We ran DFT (PBEsol) on RbScC2S4O2 [P-1] and found that its mean high-frequency relative permittivity is 4.993 and its isotropically averaged refractive index n(λ → ∞) is 2.234.

We ran optB88-vdW on LaAgIn2 [R3m] (on the lattice of SrAgIn2) and found that its DOS within ~0.2 eV of E_F is 0.715 states/eV per atom and its mean Fermi velocity ⟨v_F⟩ is 3.579 10⁵ m/s.